The (010) surface of HfZr2TiN4 (space group C2/m) (7.9 Å film) was studied in r2SCAN meta-GGA, where its work function equals 3.21 eV.

The (100) surface of SrCeI4 (space group C2/c) (4.2 Å film) was studied in DFT (PBEsol), where its work function equals 3.71 eV.

The (110) surface of Mg2Sc2Cu (space group I4/mmm) (4.6 Å film) was studied in DFT (PBEsol), where its work function equals 3.44 eV.

MoPtNi2(100) (space group I4/mmm, no. 139) (5.6 Å thin film) was studied in DFT (PBEsol), where its work function equals 4.88 eV.

Ni3Cu7(010) (space group C2/m, no. 12) (5.3 Å thin film) was studied in DFT (PBEsol), where its work function equals 4.96 eV.

Sr2Ga2Ge(010) (space group C2/m, no. 12) (6.3 Å thin film) was studied in HSE06 hybrid DFT, where its work function equals 2.99 eV.

Mg2Zn3Ga4(110) (space group Fmmm, no. 69) (6.6 Å thin film) was studied in HSE06 hybrid DFT (remark: doubtful: the cells may differ in a second way, such as a distortion that only some of them made, so their differences needn't come from the stated change), where its work function equals 4.10 eV.

Within HSE06 hybrid DFT, the (0001) facet of MoGe2 (molybdenum digermanide) (space group P6_222, no. 180) (6.7 Å thin film) is found to have a work function of 4.27 eV.

Within r2SCAN+SOC, ScHfN2(11-20) (space group R-3m, no. 166) (4.8 Å thin film) is found to have a work function of 2.88 eV.

Ti2NbCo(110) (space group P4/mmm, no. 123) (8.5 Å thin film) was studied in r2SCAN meta-GGA, where its work function equals 4.14 eV.

The (100) surface of NbNi2 (space group Cmcm) (7.8 Å film) was studied in vdW-DF3-opt1, where its work function equals 5.30 eV.

A (110)-oriented film of HgTl (~11 Å thick, outermost Hg replaced by Li) was studied in HSE03, where its work function equals 3.42 eV.